crystal	case	theory	remark	calculated electronic band gap (counting any defect levels) [eV]
monoclinic Hf$_{0.5}$Zr$_{0.5}$O$_{2}$, space group P21/c, with Gd on 3.12% and Ta on 3.12% of cation sites	stress-free, one quasi-random Hf15Zr15GdTaO64 cell	HSE06 on r²SCAN+rVV10 geometries	not checked against measurements; 4f levels left out	5.2